Simulation summary

Q: What does r2SCAN+U give for Cu₂Sc₂O₅ (space group #33)?
A: The rigidity modulus is 69 GPa and the Young's modulus E is 182 GPa.

Task: estimate the DFT-r2SCAN result for Nb₇Ru₆B₈ (space group #175).
Answer: rigidity modulus 170 GPa and Young's modulus E 427 GPa

Task: estimate the DFT-r2SCAN result for CoIr (space group #187).
Answer: rigidity modulus 147 GPa and Young's modulus E 376 GPa

Task: estimate the r2SCAN+U+rVV10 result for MoAs₂O₇ (space group #14).
Answer: rigidity modulus 19 GPa and Young's modulus E 47 GPa